Calculated properties

WNiP (P-62m)
functional: DFT (r2SCAN)
absorption cross section per unit volume of a small sphere in water from 400 to 700 nm: 11 μm²/μm³
absorption cross section per unit volume of a small sphere in water from 700 to 1350 nm: 4.4 μm²/μm³

CrRh2Te4 (C2/m)
functional: DFT (r2SCAN)
relative change in magnetic moment per unit volumetric strain, (dM/M)/(dV/V): 0.53
bulk modulus (K): 60.1 GPa

CuCrHfS4 (Cm)
functional: DFT (r2SCAN)
m*_DOS (electrons): 1.4 mₑ
effective DOS Nc (T = 300 K): 4.3e+19 cm^-3
E(next same-spin CB) − E(lowest CB): 0.16 eV
effective mass of a hole (m*h): 1.3 mₑ
effective hole mass for density of states calculations: 1.5 mₑ
effective density of states in the valence band at 300 K: 4.8e+19 cm^-3

Ni12GeSb3 (P4/mmm)
functional: DFT (r2SCAN)
plasma energy: 3.22 eV
rms Fermi velocity ⟨v_F²⟩^(1/2): 2.48 ×10⁵ m/s
resistivity–mean free path product (ρλ): 13.2 ×10⁻¹⁶ Ω m²
minimum unscreened plasma frequency: 2.82 eV
maximum Drude plasma frequency: 3.41 eV
ρ × λ (best axis): 11.5 ×10⁻¹⁶ Ω m²

MgHgS2 (Cm)
functional: DFT (r2SCAN)
hole effective mass at 10° from the c* axis: 1.0 mₑ
b-axis hole effective mass: 1.4 mₑ
effective hole mass along a direction 10° from the a axis: 3.2 mₑ

CaPt2Al (Pmmn)
functional: DFT (r2SCAN)
imaginary part of the interband dielectric function at 0.5 eV: 46
imaginary part of the interband dielectric function at 0.75 eV: 25
imaginary part of the interband dielectric function at 1 eV: 24
imaginary part of the interband dielectric function at 1.25 eV: 24
imaginary part of the interband dielectric function at 1.5 eV: 24
imaginary part of the interband dielectric function at 2 eV: 13

NaRe2O2Cl6 (Immm)
functional: r2SCAN+rVV10
mean net atomic charge of Na from Bader analysis: 0.90 e
mean net atomic charge of Re from Bader analysis: 2.04 e
mean net atomic charge of O from Bader analysis: -0.97 e
mean net atomic charge of Cl from Bader analysis: -0.51 e

WMoTe2S2 (P-6m2)
functional: r2SCAN+rVV10
compression modulus: 50 GPa

Zr4Sb3 (I-43d)
functional: DFT (r2SCAN)
reflectance dip wavelength: 460 nm
dip reflectance: 38 %

EuReO4 (Cmcm)
functional: DFT (r2SCAN)
formation energy: -2.43 eV/atom

Ti5SnSb2 (I4/mcm)
functional: DFT (r2SCAN)
mean net atomic charge of Ti from Bader analysis: 0.95 e
mean net atomic charge of Sn from Bader analysis: -1.34 e
mean net atomic charge of Sb from Bader analysis: -1.71 e

Ca2MgZn3Sn4 (P-4m2)
functional: DFT (r2SCAN)
avg. Bader vol. (Ca): 16.3 Å^3
avg. Bader vol. (Mg): 7.2 Å^3
avg. Bader vol. (Zn): 20.2 Å^3
avg. Bader vol. (Sn): 35.1 Å^3

GdPoCl (P4/nmm)
functional: r2SCAN+rVV10
electron effective mass m*: 0.55 mₑ

Pd6GeAs2 (P-62m)
functional: DFT (r2SCAN)
absorption cross section per unit volume of a small sphere in water from 400 to 700 nm: 16 μm²/μm³
absorption cross section per unit volume of a small sphere in water from 700 to 1350 nm: 5.0 μm²/μm³

Nd4Bi3 (I-43d)
functional: r2SCAN+rVV10
compression modulus: 59 GPa

Dy2Ir3Ge5 (Ibam)
functional: DFT (r2SCAN)
modulus of rigidity: 56.9 GPa
elastic modulus: 152 GPa
Poisson's ratio (μ): 0.34
mass density: 11.8 g/cc
bulk modulus (K): 154 GPa
elastic anisotropy (universal index): 0.37